Calculated properties

Within PBEsol on HSE06 geometries, N on O's site next to Ti on Zr's site in monoclinic ZrO2 (P21/c) (charge 0, spin 1/2, on the O site with 3 Zr at a mean 2.09 Å, about C1 symmetry, nucleus: Zr with 6 O at 2.03 to 2.28 Å and 1 N at 2.24 Å, 2.24 Å from the atom with the most spin) (remark: not checked against measurements; this charge is never the stable one) is found to have a quadrupole coupling eQVzz/h of ⁹¹Zr of -27.4 MHz.